According to optB88-vdW//rev-vdW-DF2, AlH3(N(CH3)3) adsorbed on Al/Ni-terminated NiAl(110) precovered with 3.7 (Cp) per nm² (cell cross-section 1.64 nm^2) (remark: the same calculation in rev-vdW-DF2 missed its lab check on clean surfaces; the layer rearranges into a higher form than its reference, and a lower one may exist; the clean surface's cell may differ in width) has an adsorption energy penalty vs. the clean surface (positive = weaker binding) of 0.59 eV.
According to r2SCAN+rVV10//rev-vdW-DF2, CH₂OH adsorbed on Rh(211) precovered with hexafluoroacetylacetonate at 1.7 per nm² (1.78 nm² cell, hfac: hexafluoroacetylacetonate) (remark: the same calculation in rev-vdW-DF2 missed its lab check on clean surfaces; the layer has a lower arrangement that the search missed; the search may have missed a lower arrangement of the layer; the slab's lower magnetic state isn't used; the clean surface's cell may differ in width) has an adsorption energy penalty vs. the clean surface (positive = weaker binding) of -0.12 eV.